DFT results

* Ni2Zr2Si3 (Cmcm, No. 63): r2SCAN first-stage gravimetric Cu uptake capacity 12.4 %